Zn2GaAl2 in P2/m, on the lattice of Mg2GaAl2 by DFT-r2SCAN -> mean distance to the nearest neighbour 2.714 Å, mean distance from the Zn site to its 13 nearest neighbours 3.038 Å
SrSbAsO6 in P312, on the lattice of BaSbAsO6 by DFT-r2SCAN -> mean distance to the nearest neighbour 1.969 Å, mean distance from the Sr site to its 6 nearest neighbours 2.671 Å